Q: What does r2SCAN meta-GGA give for TaZrC2 (R-3m, no. 166) (remark: without LO-TO splitting)?
A: The maximum zone-center phonon frequency (no LO-TO splitting) is 697 cm-1.

Q: What does r2SCAN meta-GGA give for CoAgS2 (P6_3/mmc, no. 194) (at 300 K)?
A: The frequency ω at which the normalized cumulative κL reaches 50% is 114 cm-1 and the frequency ω at which the normalized cumulative κL reaches 90% is 230 cm-1.

Q: What does HSE06 hybrid DFT give for CdCuAgSiS4 (I-4, no. 82)?
A: The optical dielectric constant is 5.82, the refractive index is 2.41, the n_max − n_min is 0.019, the sub-gap reflectivity R is 0.171 and the αe is 24.2 Å³ per formula unit.

Task: estimate the r²SCAN+SOC result for electrons in vanadium pentoxide (V2O5) (Fdd2, no. 43).
Answer: thermoelectric power at 900 K and a carrier density of 1e+18 cm⁻³ -794 μV K⁻¹, thermoelectric power at 900 K and a carrier density of 1e+19 cm⁻³ -596 μV K⁻¹, thermoelectric power at 900 K and a carrier density of 1e+20 cm⁻³ -397 μV K⁻¹ and thermoelectric power at 900 K and a carrier density of 1e+21 cm⁻³ -199 μV K⁻¹

Task: estimate the r2SCAN meta-GGA result for TiGeSb (P4/nmm, no. 129).
Answer: frequency-pressure slope of the highest phonon mode 4.6 cm-1/GPa, Grüneisen constant of the highest-frequency vibration 1.88, min. Grüneisen γ (modes ≥ 50 cm-1) 1.5 and bulk modulus B 107 GPa

Q: What does r2SCAN meta-GGA give for BaZnBO3F (P-6, no. 174)?
A: The u_rms of Ba along c at 298 K is 0.085 Å, the root-mean-square displacement of barium perpendicular to the c axis at 298 K is 0.100 Å, the u_rms of Zn along c at 298 K is 0.095 Å, the root-mean-square displacement of zinc perpendicular to the c axis at 298 K is 0.085 Å, the u_rms of B along c at 298 K is 0.098 Å and the root-mean-square displacement of boron perpendicular to the c axis at 298 K is 0.078 Å.

Q: What does r²SCAN+rVV10 give for nickel(II) telluride (NiTe) (R-3m, no. 166)?
A: The largest phonon frequency in the Brillouin zone is 250 cm-1, the average phonon frequency ⟨ω⟩ is 155 cm-1, the θD (from mean phonon frequency) is 297 K, the max. phononic bandgap width is 36 cm-1, the zero-point vibrational energy (ZPVE) is 28.8 meV per atom and the specific heat cv at 298 K is 0.253 J/g·K.

Q: What does r2SCAN meta-GGA give for CaBi6O20P4 (P-1, no. 2)?
A: The maximum polar LO phonon wavenumber is 1119 cm-1.